DFT results

Formula & Case & Method & Remark & Height above the topmost non-hydrogen atom of the adsorbate-free surface [Å] \\
\hline
amorphous Al2O3 with 7.2 OH per nm² & Cl atom (bonded to Ge; Cl-Ge 2.23 Å) of intact adsorbed GeCl4, coverage 0.90 per nm² & r²SCAN+rVV10 & one small patch, and a learned potential made the glass; the surface is metastable, as it has a lower form; a bond of the surface opens & 0.7 \\
adsorbate-free Ir (111) facet & C atom (bonded to 3 F and C; C-F 1.34 to 1.35 Å, C-C 1.53 Å) of intact adsorbed hexafluoroacetylacetone (enol), at a coverage of 0.98/nm² & r²SCAN+rVV10 & - & 3.2 \\